At the DFT-PBEsol level, LaCu₂InO₄ (P3̄m1, trigonal) (-1.5% biaxial strain in the (0001) plane) shows an energy relative to the unstrained structure of 3.386 meV per atom and an average of the two in-plane principal stresses (tension taken as positive) of -2.308 GPa. At the PET-MAD-S 1.6 (machine-learned potential) level, In₅N₂P₂As (R3m, rhombohedral) (+2.4% biaxial strain in the (0001) plane) shows an energy relative to the unstrained structure of 10.89 meV per atom and an average of the two in-plane principal stresses (tension taken as positive) of 3.271 GPa. At the rVV10 level, trigonal Se (P3₁21, trigonal) (-2.25% biaxial strain in the (10-10) plane) shows an energy relative to the unstrained structure of 4.664 meV per atom and an average of the two in-plane principal stresses (tension taken as positive) of -1.226 GPa. According to SevenNet-0 (machine-learned potential), Sr₈RuIr₃ (Pm3̄m, cubic) (+2% uniaxial strain along [111]) has an energy relative to the unstrained structure of 0.587 meV per atom and a uniaxial normal stress (compression negative) of 0.281 GPa.